Simulation summary

At the r2SCAN shifted to the HSE06 gap level, CeO₂SeY (Cm) shows a n(589 nm) at 5° from the a axis of 2.05, a refractive index at 589 nm nearly normal to the ab plane of 2.12 and a b-axis refractive index at 589 nm of 2.14.